acetic acid adsorbed on bare Ge(100), with buckled dimers (p(2×2)) (0.78 intact molecules per nm²) was studied in r2SCAN+rVV10, where its min. d(O–Ge), adsorbate O to surface Ge equals 2.04 Å, its largest-magnitude change in C-O bond length on adsorption (signed) equals -0.054 Å, its largest-magnitude change in O-H bond length on adsorption (signed) equals 0.041 Å and its largest change in d(C–C) from the free to the adsorbed molecule equals -0.010 Å.